Calculated properties

crystal; symmetry; functional; elastic stiffness c44 [GPa]; VRH Poisson's ratio; longitudinal wave speed cL in a polycrystal [km s⁻¹]; transverse sound velocity vt of the polycrystalline aggregate [km s⁻¹]; ΘD (elastic) [K]
LiPd2Ni9; P-3m1; PET-OMat-S (machine-learned potential); 65.21; 0.298; 5.561; 2.982; 437.6
ScZn2Al; P4/mmm; PET-OMat-S (machine-learned potential); 67.64; 0.246; 5.365; 3.112; 400.0